Calculated properties

Crystal & Space group & Method & 4d-projected local density of states at the Fermi level per eV per rhodium atom & 4d-projected local density of states at the Fermi level per eV per palladium atom & 5d-projected local density of states at the Fermi level per eV per platinum atom \\
\hline
Rh4PdPt5 & P4/mmm & r2SCAN & 1.54 & 0.86 & 1.03 \\